Q: What does DD-RSH-CAM (Thomas-Fermi range) give for amorphous Ga-Zn oxide (Ga:Zn = 1:5) (remark: a learned potential made the glass; this method's gaps are too wide, to judge by measurements; larger cells give narrower gaps)?
A: The calculated bandgap with tail states included is 4.42 eV.

Q: What does TASK give for amorphous InGaZnO4 (cooled at 270 K/ps) (remark: a learned potential made the glass; this method's gaps are too narrow, to judge by measurements; larger cells give narrower gaps)?
A: The calculated bandgap with tail states included is 2.26 eV.

Q: What does HISS give for a-InGaO_x (In:Ga = 1:2) (remark: a learned potential made the glass; larger cells give narrower gaps)?
A: The calculated bandgap with tail states included is 3.90 eV.

Q: What does G0W0@r²SCAN give for amorphous quaternary In-Ga-Zn-O oxide, In:Ga:Zn = 2:1:1 by atom count (remark: a learned potential made the glass; larger cells give narrower gaps)?
A: The calculated bandgap with tail states included is 2.69 eV.